The band of the Si-O stretch of OH bonded to Si (mixed with the motion of the slab's own bonds; the higher in wavenumber of 2 such; 2 modes per cell) at the reacting site after the step O-SiMe3* + ZrCl4 → O-ZrCl3* + SiMe3Cl (earlier: SiMe3(NMe2) binds at O-H and loses NMe2 as HNMe2) on α-cristobalite SiO2(101) with 4.9 single silanols per nm² (1.6 nm² cell) was studied in DFT (PBEsol) (remark: such values missed their lab check in r2SCAN+rVV10; the product may have lower forms), where its intensity-weighted centroid of the harmonic frequencies equals 971 cm^-1.